DFT results

a-SiO2 slab with 4.1 surface OH per nm², reaction O-[C4H12NSi]* + WCl5 → O-WCl4* + [C4H12NSi]Cl at a full inhibitor layer of bis(dimethylamino)dimethylsilane (bound by SiMe2(NMe2)2 + H* → SiC4H12N* + C2H7N; 2.1 per nm²), A = 1.45 nm², P = 10 Pa; transition-state theory on HSE06-D3(BJ)//r²SCAN+rVV10 (remark: not checked against measurements; one patch of a glass that a learned potential made; the slab has a lower form; with estimated vibrations); log10 of the net rate per site in s⁻¹, ignoring competing reactions (250 °C): -19.8; log10 of the net rate per site in s⁻¹, ignoring competing reactions (400 °C): -15.4; log10 of the net rate per site in s⁻¹, ignoring competing reactions (550 °C): -12.6
silicon-doped Pca2_1 ZrO2 (6.25% of cation sites) with the dopants filling neighbouring cation planes perpendicular to the polar c axis successively, fully relaxed Zr30Si2O64 supercell; r²SCAN+rVV10; mean static permittivity (at fixed strain): 26.8; static permittivity along the long axis a (at fixed strain): 20.6; static permittivity along b (at fixed strain): 28.2; static permittivity along the polar axis c (at fixed strain): 31.8
elementary step Si(CH3)3(OC(CH3)(CHC(CH3)(O)))* → Si(CH3)3* + acac* over Ir(111), acac: acetylacetonate; optB88-vdW//rev-vdW-DF2 (remark: the same calculation in rev-vdW-DF2 missed its lab check); activation barrier from the adsorbed reactant: 1.33 eV; energy of the transition state relative to the gas-phase reactant: -0.93 eV
clean ruthenium (0001) surface, reaction [C2H3O2]* + Ru(EtCp)(dmpd) → dmpd* + [C2H3O2]Ru(EtCp)* (Ru(EtCp)(dmpd) = (2,4-dimethylpentadienyl)(ethylcyclopentadienyl)ruthenium) at a full inhibitor layer of acetic acid (bound by AcOH → C2H3O2* + ½ H2; 7.6 per nm²), less one molecule per cell,, slab cell with a surface area of 1.57 nm²; rev-vdW-DF2//r²SCAN+rVV10 (remark: not checked against measurements; from a constrained structure, not a true saddle); transition-state energy (relative to the separated reactants): 4.61 eV; activation barrier (from the adsorbed state): 5.07 eV
gas-phase dissociation GeH(OMe)3 → Ge(OMe)3 + H; B2GP-PLYP-D3(BJ)//ωB97X-D3(BJ) (remark: not checked against measurements); bond dissociation energy at 0 K: 3.43 eV
gas-phase dissociation SiMe3Br → SiMe2Br + CH3; ωB97M-V//ωB97X-D3(BJ) (remark: not checked against measurements); bond dissociation energy at 0 K: 4.00 eV
N_O defect in a-In-Zn-O (In/Zn = 1/3), charge -1, as a nitride ion, with N bonded to Zn at 1.89 Å, Zn at 1.92 Å, Zn at 1.93 Å, Zn at 1.95 Å; r²SCAN (remark: a learned potential made the glass; in a larger cell the conduction band may take its electrons); highest harmonic wavenumber of the defect's atoms, with the host held: 666 cm-1; Bader charge of that N: -1.51 e
hydroxylated monoclinic ZrO2(-111), with 4.5 bridging OH per nm², recoil ejection of OH from the surface, OH with 2 O-Zr bonds to the surface given 6.595 eV of translational energy straight out along the normal, its O starting 0.39 Å under the highest atom, single run in a 1.33 nm² cell at 0 K; r²SCAN molecular dynamics (remark: the fragment may still share charge with the slab where its flight was stopped); force pulling the OH back (at 6.37 fs): 2.53 eV/Å; force pulling the OH back (at 13.41 fs): 2.41 eV/Å; force pulling the OH back (at 20.04 fs): 1.86 eV/Å; force pulling the OH back (at 28.89 fs): 1.29 eV/Å; force pulling the OH back (at 39.39 fs): 0.83 eV/Å; force pulling the OH back (at 49.89 fs): 0.54 eV/Å
reaction SiH2I2* → SiHI2* + H* on Si-terminated CoSi2(111) precovered with 4.0 (Cp) per nm², lateral cell area: 1.49 nm²; optB88-vdW//rev-vdW-DF2 (remark: the same calculation in rev-vdW-DF2 missed its lab check on clean surfaces' barriers); activation barrier from the adsorbed reactant: 1.02 eV; energy of the transition state relative to the gas-phase reactant: 0.29 eV
NiCl2 surface with (10-14) orientation, reaction Ni* + 2 Cl* + 2 PEt3(g) → Ni vacancy + NiCl2(PEt3)2(g) at a top Ni atom (originally bonded to 5 Cl), A = 1.44 nm² per surface cell; ωB97M-V//r²SCAN+rVV10 (remark: not checked against measurements; another spin state is close in energy); overall reaction energy per atom removed: 0.36 eV
As1 Cu1 Li2 (P63/mmc), relaxed using the r2SCAN functional; r²SCAN + spin-orbit coupling; ballistic conductance per area (across the (0001) plane): 0.0538 ×10¹⁵ S/m²; ballistic conductance per area (across the (10-10) plane): 0.138 ×10¹⁵ S/m²; ballistic conductance per area (across the (11-20) plane): 0.138 ×10¹⁵ S/m²; ballistic conductance per area (across the (10-11) plane): 0.129 ×10¹⁵ S/m²
the gas-phase ion-pair formation e⁻ + TaClBr4 → TaClBr3⁺ + Br⁻ + e⁻; PBE0-D3(BJ)//ωB97X-D3(BJ) (remark: not checked against measurements); thermochemical threshold energy at 0 K: 6.58 eV
bare anatase TiO2(101), ordered monolayer of the thiol C11H24S (R-SH → RS* + H*, R = undecyl, H* on a surface anion), 2.58 molecules per nm², 1 per cell; rev-vdW-DF2 (remark: protons moved, so the layer isn't quite the equation's product); number of gauche bonds in the tails: 0 per cell; mean number of bonds to the surface: 1 per molecule; bond length from the molecule's S to the surface's Ti: 2.74 Å
aqueous half-reaction [Fe(H3SiO4)(H2O)5]²⁺ + e⁻ ⇌ [Fe(H3SiO4)(H2O)5]⁺, ligand, in any protonation state: silicate; r²SCAN-D4/SMD//B3LYP-D4 with 12 explicit outer waters (remark: the method's mean absolute error on like measurements is 0.30 V); standard reduction potential vs SHE: 0.07 V
gaseous CF3CH=CHF, name: (E)-1,3,3,3-tetrafluoropropene; ωB97X-D3(BJ); zero-point energy: 1.370 eV
H loss from adsorbed MoO(OH)Cl2 to give MoO2Cl2* and H* on β-Mo2N(001) with Mo/N termination; r²SCAN+rVV10//rev-vdW-DF2 (remark: this method puts whole depositions too far uphill); reaction energy (each species adsorbed separately): -0.59 eV
an isolated pair of neutral V and Se atoms, lowest electronic state found, relative to the separate atoms; scalar-relativistic r²SCAN (remark: not checked against measurements; r2SCAN's free V atom has a configuration that isn't the lowest in CCSD(T)); interaction energy (1.5 Å apart): 8.905 eV; interaction energy (1.6 Å apart): 3.851 eV; interaction energy (1.8 Å apart): -1.627 eV; interaction energy (2 Å apart): -3.656 eV
tantalum carbide (TaC) (Fm-3m), random distribution of Al on the Ta sublattice, c = 5.8/100 per lattice site, or 12% relative to Ta sites only, static ions, directional average; r²SCAN + Kubo-Greenwood on PBEsol geometries (remark: not checked against measurements); residual resistivity: 25.9 μΩ cm; residual resistivity per defect concentration: 4.5 μΩ cm per % of sites
titanium trialuminide (TiAl3) (I4/mmm), migration of the Cl interstitial, highest TS for 3D diffusion, Cl coordination: 3 Al + 2 Ti, off-lattice host Al; r²SCAN; Bader charge of Cl: -1.40 e; Bader volume of Cl: 18.2 Å³
amorphous In-Ga-Zn oxide (In:Ga:Zn = 1:3:6), O atom (of a hydroxyl; neighbours Ga at 1.85 Å (which has 5 O), Ga at 2.04 Å (5 O); H at 0.982 Å; 0.98 Å from the defect) at interstitial H (charge +1; as a hydroxyl; nearest metals Zn at 2.4 Å, Ga at 2.4 Å, Ga at 2.5 Å, Ga at 2.5 Å and Zn at 2.6 Å); r²SCAN with a full core hole (remark: such values missed their lab check; a learned potential made the glass; includes a lasting rearrangement of the glass); shift of the onset of the O K-edge absorption (relative to the same atom without the defect): 2.03 eV; shift of the centroid of the O K-edge absorption (relative to the same atom without the defect): 0.91 eV
gaseous SnCl(OH)3; PBE0-D3(BJ); Sn-Cl distance (centre to ligand): 2.307 Å; Sn-O distance (centre to ligand): 1.935 Å; intrinsic atomic orbital charge on the central Sn: 1.75 e; Bader charge on the central Sn: 2.38 e
the gas-phase dissociative ionization e⁻ + Cu(PF3) → Cu⁺ + PF3 + 2 e⁻; PBE0-D3(BJ)//ωB97X-D3(BJ) (remark: not checked against measurements); thermochemical threshold energy at 0 K: 8.32 eV
the second transition state in the aqueous cleavage of the Si-N bond of Si(NH2)2-NH in the ring Si(NH2)2NH(SiH2NH)2 (a cluster model of silicon nitride) by OH⁻, 3 further explicit waters, etchant at 1 mol/L, associative path; at this point: H transfer; ωB97M-V/SMD//B3LYP-D4; Si-N Wiberg bond order (bond to the leaving group): 0.73; intrinsic atomic orbital charge on the central Si: 1.70 e; intrinsic atomic orbital charge on the leaving N: -1.18 e
gas-phase formation of MoH(O)F3 and AlH2F from MoOF4 and AlH3 via ligand exchange; PW6B95-D3(BJ)//ωB97X-D3(BJ) (remark: not checked against measurements); reaction enthalpy at 298 K: -76.7 kJ/mol